Calculated properties

Ta2Zr5 in I4/mmm, #139 was studied in PBEsol, where its E_form equals 0.06 eV/atom.
MgLa2Zn in Fm-3m was studied in optB86b-vdW, where its E_form equals -0.18 eV/atom.
Hf2AgCu in P4/mmm, #123 was studied in rMS-RPBEl, where its E_form equals -0.04 eV/atom.
KBa2SbO in P4/mmm, #123 was studied in PBEsol, where its E_form equals -1.55 eV/atom.
KCaBiI6 in P312, #149 was studied in PBEsol, where its E_form equals -1.27 eV/atom.
Within MACE-MPA-0 (machine-learned potential), ZrRu6Si4 in P-6m2, #187 is found to have an E_form of -0.61 eV/atom.
Cs2TiBr4Cl2 in I4/mmm, #139 was studied in r2SCAN+D3(BJ)-ATM, where its E_form equals -2.03 eV/atom.
ordered Sr0.5Ba0.5O in I41/amd, #141 was studied in PBEsol, where its E_form equals -2.71 eV/atom.